Calculated properties

interstitial O near the interface of amorphous HfO2 on amorphous In2O3, 1.1 Å into the amorphous In2O3 from interface 2, bonded to 2 In + 1 O at charge +2, bonded to 1 Hf + 3 In at charge -2 by r²SCAN (remark: one site in one model; the glass itself may hold the carrier; includes a wider rearrangement of the stack; the defect moves or rebonds away from this site; not converged with the cell's size; the same calculation in HSE06 missed its lab check) => 0/-2 trap level above the valence band edge of amorphous In2O3 1.02 eV